Calculated properties

| Crystal | Case | Functional | Remark | Average effective coordination number (ECN) of barium atoms | Average Ba–ligand distance in the first coordination shell [Å] | Average net Bader charge per Ba atom [e] | min. V_O–Ba spacing [Å] | Average change in the vectors between bonded atoms far from any dopant [Å] |
|---|---|---|---|---|---|---|---|---|
| free-standing ZrO2 slab (parent phase: polar orthorhombic Pca21, orientation: (001), cation layers: 6) | polar direction c, 1×2 lateral cell, positive face capped with 2 OH⁻ and negative face with 2 H⁺, 1 Ba atoms on the Zr sublattice and 1 vacant O site per 53 Å² cell, dopants confined to the outermost cation layer of the positive-polarity face | r2SCAN+rVV10 | not checked against measurements; includes a lasting rearrangement of the host | 7.3 | 2.784 | 1.64 | 4.18 | 0.02 |